First-principles data

Task: estimate the r2SCAN result for Mg2RhGe2 (C2/m).
Answer: ε1 at 633 nm -0.42 and absorptive part ε2 of the complex permittivity for 633 nm light 15

Task: estimate the r2SCAN result for IrTiHf (No. 74).
Answer: closest Ti–Ir contact distance 2.60 Å and closest Hf–Ir contact distance 2.95 Å

Task: estimate the HSE06 result for ZrSeS (No. 31).
Answer: calculated energy gap 1.38 eV
Experiment gives ZrSeS (P-3m1) a band gap of 1.46 eV (single crystal, n-type, approximate).

Q: What does r2SCAN give for Mg2CuIn8 (P4/mmm)?
A: The ε1 at 633 nm is -39 and the absorptive part ε2 of the complex permittivity for 633 nm light is 20.

Q: What does r2SCAN+rVV10 give for PaFr3Se8 (No. 121)?
A: The average Bader charge of Fr is 0.82 e, the average Bader charge of Pa is 2.12 e and the average Bader charge of Se is -0.57 e.

Q: What does r2SCAN give for Co2SrC2 (No. 139)?
A: The formation enthalpy is -0.01 eV atom⁻¹.

Q: What does r2SCAN give for Hf2Co3Si (P63/mmc)?
A: The λ_dip (reflectance) is 480 nm and the reflectance at the dip minimum is 52 %.

Task: estimate the r2SCAN result for CeAl2 (Fd-3m).
Answer: CIELAB lightness 80, CIELAB red-green coordinate a* -3, CIE b* 1 and C*ab 3